Calculated properties

r2SCAN meta-GGA gives Ti at the Σ19 (331)[1-10] symmetric tilt grain boundary in fcc Al (substituting on the most compressed Al site, one solute atom per 0.87 nm²) (remark: this method missed its lab check; may depend on the cell's size) a dopant or impurity segregation energy, bulk Al substitutional site as zero (negative if trapped) of -0.08 eV.